First-principles data

At the r2SCAN level, CuGaSeTe (I212121) (biaxially strained by +0.8% in the (100) plane) (remark: without LO-TO splitting) shows a highest Γ-point phonon frequency of 220 cm⁻¹.

According to HISS, MnFe2Co3 (P4/mmm) (biaxially strained by +1.2% in the (110) plane) has an average volume per atom of 12.4 Å3/atom.